First-principles data

crystal  system  functional  remark  result
clean monoclinic ZrO<sub>2</sub>(-111) slab  F atom (bonded to N; one of 3 alike) of intact adsorbed NF3, coverage 0.75 per nm²  PBEsol ΔSCF on r2SCAN+rVV10 geometries  not checked against measurements; at best metastable, as a reacted form is lower; less sure, as electrons probably drifted into a level that the hole pulls down  core-level F 1s binding-energy shift (relative to F bonded to N in gaseous NF3) -1.06 eV
atomic H adsorbed on Al-terminated RuAl(100) precovered with 6.5 CH3 per nm²  1.07 nm² cell  rev-vdW-DF2  -  shortest bond from adsorbate H to surface Ru 1.65 Å
GaAs(110) (clean surface)  Cl atom (bonded to B; Cl-B 1.90 Å; one of 2 alike) of intact adsorbed BCl3, coverage 0.74 per nm²  HSE06 ΔSCF on r2SCAN+rVV10 geometries  its lab check passed, but had no case like this  core-level Cl 2p3/2 binding energy (from the vacuum level of the adsorbate-free surface, calibrated to one measured line) 204.24 eV
wurtzite ZnS with Ca on 8.33% of the cation sites  stress-free, one quasi-random Zn44Ca4S48 cell, lowest unconstrained path found for polarization reversal in 48 formula units  HSE06 on r2SCAN+rVV10 geometries  -  computed band gap (at the transition state) 3.4 eV